First-principles data

formula & case & functional & remark & Hirshfeld charge of the P atom (in the sixth atomic layer) [e] & Hirshfeld charge of the P atom (in the ninth atomic layer) [e] \\
\hline
clean Si(001)-2×1, strained by +1.5% in its plane & neutral P atom on Si's site, 2.44 nm² cell & r2SCAN+rVV10 & the reference's carrier lies at the surface, so it depends on that one's depth & 0.01 & 0.01 \\